Simulation summary

Compound; System; Functional; Remark; Reactive adsorption energy from the gas (negative if exothermic) [eV]
Co(CO)3(NO) adsorbed on Si(100)-(2×1), with one OH and one H on each dimer, and every OH on the same side of the row; coverage 0.85 per nm², reacted: CoC3HNO4 (with H from the surface, on Si); rev-vdW-DF2//r2SCAN+rVV10; "not checked against measurements; other products may be lower"; -1.55